Computed values

When cubic perovskite strontium manganite is calculated with PBEsol+DMFT at 600 K, the relative DMFT spectral weight of the magnetic ions at the poorer gap edge (taken as 0 for no gap or a gap set by a wide band) is 56 % and the site-averaged persistent magnetic moment μ_Mn in DMFT is 2.9 Bohr magnetons.
When Ta₂CoB₂ [P4/mbm, No. 127] (spin polarisation off) is calculated with DFT-PBE, the shear modulus is 161 GPa and the Young modulus is 406 GPa.
When Ra2YGaTe5 [P-1] is calculated with DFT (r2SCAN), the mean atomic volume is 38.0 Å³ per atom.
We ran r²SCAN+U on V3O4 [P-1] and found that its spin polarisation of the current along its most favourable direction is 0.0 %, its maximal altermagnetic spin-splitting energy is 0.00 eV and its mean altermagnetic band splitting is 0.000 eV.
When SrCu₂PdO₄ [P4/mmm, No. 123] is calculated with DFT (r2SCAN), the mean atomic volume is 13.6 Å³ per atom.
When KCr₂F₆ [P4/mmm, No. 123] is calculated with DFT (r2SCAN), the E_form is -2.99 eV per atom.
When CuFeS2 [I-42d] is calculated with DFT-PBE, the net magnetization is 0.00 μB/atom.
When α-dysprosium(III) sulfide is calculated with DFT-PBE, the E_form is -2.09 eV per atom.
We ran DFT (r2SCAN) on Li₄CrN₃ [C2/m, No. 12] and found that its E_form is -0.75 eV per atom.
When Sr2MgO2Cl2 [I4/mmm] is calculated with hybrid DFT (HSE06), the computed minimum direct band gap is 5.73 eV and the density is 3.96 g/cm3.
In experiments on BiRhS (P213), the density is 9.88 g/cm³ (pyrite-type derivative, 298 K, X-ray density). When BiRhS [P213] is calculated with r²SCAN+rVV10, the density is 9.79 g/cm3, the energy relative to the most stable decomposition products is -77 meV atom⁻¹ and the cohesive energy per atom is 4.34 eV per atom.
When CsZr₂Cl₉ [P6̄m2, No. 187] is calculated with DFT-PBE, the E_form is -1.94 eV per atom.
When Rb3NaW2O8 [P-3m1] is calculated with hybrid DFT (HSE06), the E_form is -2.18 eV per atom.
We ran DFT (r2SCAN) on ZrTiNi6 [R-3m] and found that its net magnetization is 0.00 μB/atom.
When Cs₂NaTlF₆ [Fm3̄m, No. 225] is calculated with hybrid DFT (HSE06), the net magnetization is 0.00 μB/atom.
When LiRuRhSb [P4/nmm, No. 129] is calculated with DFT (r2SCAN), the density is 9.61 g/cm3, the energy relative to the most stable decomposition products is 55 meV atom⁻¹, the cohesive energy per atom is 4.38 eV per atom and the total DOS at the Fermi energy is 0.39 per eV per atom.
When CuCr₂B₂O₁₀ [C2, No. 5] is calculated with DFT-PBE, the E_form is -1.75 eV per atom.
We ran DFT-PBE on Na₂CaSb₂ [P4₂/mnm, No. 136] and found that its E_form is -0.55 eV per atom.
When KIr₂Sb₂ [I4/mmm, No. 139] (spin polarisation off) is calculated with DFT (r2SCAN), the density is 8.74 g/cm3, the cohesive energy per atom is 4.40 eV per atom and the total DOS at the Fermi energy is 0.32 per eV per atom.
When sodium hexafluorohafnate [P6̄2m, No. 189] is calculated with DFT (r2SCAN), the shear modulus is 34.1 GPa and the Young modulus is 88 GPa.
We ran DFT (r2SCAN) on La2PdIn8 [P4/mmm] and found that its mean atomic volume is 25.5 Å³ per atom.
When TiFe₅ [F4̄3m, No. 216] is calculated with DFT-PBE, the maximum local moment m_max is 2.91 Bohr magnetons, the volume magnetization μ0M is 1.56 T, the magnitude of the spin polarisation P at the Fermi energy is 28 % and the energy of the lowest non-ferromagnetic order relative to the ferromagnetic state is 123 meV per magnetic atom.
When NaIrS₂ [R3̄m, No. 166] is calculated with r²SCANh, the computed electronic band gap is 2.04 eV.
When Tl₂SiAs₂ [C2/c, No. 15] is calculated with r²SCAN+rVV10, the computed electronic band gap is 0.00 eV.